{"compound": "substitutional N on the O site in amorphous In-Ga-O (In:Ga = 3:1)", "system": "at an O site with original In–O bond lengths of 2.06, 2.07 and 2.10 Å, EF at the CBM, referenced to ½N2 and ½O2", "method": "r2SCAN meta-GGA", "remark": "a learned potential made the glass; not checked against measurements, and a related check on crystals missed; one site in one model; in a larger cell the conduction band may take its electrons", "E_f (q = -1) [eV]": 5.06}
{"compound": "O interstitial defect in amorphous InGaZnO4", "system": "peroxide when q = 0, with d(O–Ga) = 1.95, 2.16 Å for one O, d(O–Zn) = 1.99 Å and d(O–Ga) = 2.03 Å for the other, εF at the CBM, O-rich limit (½O2 reference)", "method": "HSE06 (relaxed in HSE06)", "remark": "a learned potential made the glass; not checked against measurements, and a related check on crystals missed; one site in one model; includes a lasting rearrangement of the glass", "E_f (q = -1) [eV]": 0.61, "E_f (q = -2) [eV]": -0.67}
{"compound": "interstitial oxygen in amorphous indium gallium zinc oxide (In:Ga:Zn = 1:2:1)", "system": "at a site where it rests at charge 0 as a peroxide ion, with O bonded to Ga at 1.91 Å, Ga at 2.11 Å, and O bonded to Ga at 1.95 Å, Zn at 2.03 Å, Fermi level at the conduction band minimum, against ½O2", "method": "HISS", "remark": "a learned potential made the glass; not checked against measurements, and a related check on crystals missed; a single hole may be bound too weakly; one site in one model; includes a lasting rearrangement of the glass", "E_f (q = -1) [eV]": -0.06}
{"compound": "Ti(CH3CH(CH3)O)2(NH2) adsorbed on N/Ti-terminated TiN(100)", "method": "RPBE//rev-vdW-DF2", "remark": "the same calculation in rev-vdW-DF2 missed its lab check", "formation energy w.r.t. Ti(s) + CH4(g) + H2O(g) + NH3(g) + H2(g) [eV]": 2.60}
{"compound": "water molecule taken up intact or as two OH groups by an amorphous oxide of indium, gallium and zinc in the atomic ratio 3:2:1", "system": "at a site beside a void where it rests at charge 0 as two hydroxyls, with O bonded to Ga at 1.85 Å, In at 2.07 Å, and O bonded to Ga at 1.98 Å, In at 2.22 Å, In at 2.53 Å, Fermi level at the conduction band minimum, against water vapour", "method": "HSE06 hybrid DFT", "remark": "a learned potential made the glass; not checked against measurements, and a related check on crystals missed; without dispersion; one site in one model", "E_f (q = 0) [eV]": -0.48}
{"compound": "MoHOF3 adsorbate on Mo(110)", "method": "r²SCAN+rVV10//rev-vdW-DF2", "remark": "the same calculation in rev-vdW-DF2 missed its lab check; some starts fell apart, so it may be short-lived", "formation energy relative to Mo(s), HF(g), H2O(g) and H2(g) [eV]": -4.67}
{"compound": "substitutional N on the O site in amorphous In-Zn-O (In:Zn = 2:1)", "system": "O site with nearest neighbors before doping at 2.11, 2.14, 2.16 Å (In) and 2.39 Å (Zn), EC − EF = 0, energies referred to ½N2 and ½O2", "method": "r2SCAN meta-GGA", "remark": "a learned potential made the glass; not checked against measurements, and a related check on crystals missed; a single hole may be bound too weakly; one site in one model", "E_f (q = 0) [eV]": 4.80}
{"compound": "Mo(cyclo[CCHCHCHCH])Cp adsorbed on Si-terminated Mo3Si(110)", "method": "r²SCAN+rVV10//rev-vdW-DF2", "remark": "the same calculation in rev-vdW-DF2 missed its lab check", "ΔEf (vs. Mo(s), CH4(g), H2(g)) [eV]": 11.13}
{"compound": "O_i defect in amorphous In-Ga oxide, cation ratio In:Ga = 1:1", "system": "at a site where it rests at charge 0 as a peroxide ion, with O bonded to Ga at 1.93 Å, Ga at 1.94 Å, and O bonded to Ga at 1.98 Å, In at 2.15 Å, Fermi level at the conduction band minimum, against ½O2", "method": "HSE06 hybrid DFT", "remark": "a learned potential made the glass; not checked against measurements, and a related check on crystals missed; one site in one model", "E_f (q = 0) [eV]": 1.25}
{"compound": "O* on EtCp-precovered Ir(111) (1.9 EtCp/nm²)", "system": "slab area 1.61 × 10⁻¹⁴ cm² per cell", "method": "r²SCAN+rVV10//rev-vdW-DF2", "remark": "the same calculation in rev-vdW-DF2 missed its lab check on clean surfaces", "formation energy relative to H2O(g) and H2(g) [eV]": 0.39}
{"compound": "one added water molecule (whole or as two hydroxyls) in amorphous In-Zn oxide (In:Zn = 1:3)", "system": "at a site beside a void where it rests at charge 0 as two hydroxyls, with O bonded to Zn at 2.05 Å, Zn at 2.10 Å, In at 2.15 Å, and O bonded to Zn at 2.04 Å, Zn at 2.08 Å, Zn at 2.10 Å, Fermi level at the conduction band minimum, against water vapour", "method": "DD-PBE0", "remark": "a learned potential made the glass; not checked against measurements, and a related check on crystals missed; without dispersion; one site in one model", "E_f (q = 0) [eV]": -0.62}
{"compound": "O interstitial defect in amorphous Ga2O3", "system": "site that forms a peroxide in charge state 0, with O–Ga bond lengths of 1.95 and 1.97 Å for one O and 1.91 and 2.03 Å for the other, EF at the CBM, referenced to ½O2", "method": "r2SCAN meta-GGA", "remark": "a learned potential made the glass; not checked against measurements, and a related check on crystals missed; one site in one model", "E_f (q = 0) [eV]": 0.87, "E_f (q = -2) [eV]": -2.01}
{"compound": "CH2C(O)CHC(CH2)O adsorbate on Ru(0001)", "method": "RPBE//rev-vdW-DF2", "remark": "the same calculation in rev-vdW-DF2 missed its lab check", "reaction energy to form it from the gases CH4, H2O and H2 [eV]": 6.32}
{"compound": "near-interface H interstitial in nitrided SiO2/4H-SiC on the polar faces", "system": "1.0 Å into the 4H-SiC from interface 1, the Si face, (0001), of 4H-SiC against nitrided SiO2, bonded to 1 C + 1 Si at charge +1, bonded to 2 Si at charge -1, Fermi level at the VBM of 4H-SiC, against H2 molecules", "method": "HSE06 hybrid DFT", "remark": "one site in one model; not checked against measurements", "E_f (q = +1) [eV]": 0.16, "E_f (q = 0) [eV]": 2.38}
{"compound": "Ga-vacancy defect near the interface of a pseudomorphically strained Al0.5Ga0.5N epilayer on GaN(0001)", "system": "6.0 Å into the Al0.5Ga0.5N from interface 2, the N face, (000-1), of GaN against Al0.5Ga0.5N, at a site bonded to 4 N, Fermi level at the VBM of GaN, against α-Ga", "method": "r2SCAN meta-GGA", "remark": "one site in one model; a broken-symmetry spin state; not checked against measurements", "E_f (q = +1) [eV]": 7.63}
{"compound": "TaNI4/ε-TaN(10-11) (N-terminated surface)", "method": "optB88-vdW//rev-vdW-DF2", "remark": "the same calculation in rev-vdW-DF2 missed its lab check", "formation energy relative to Ta(s), HI(g), NH3(g) and H2(g) [eV]": -9.39}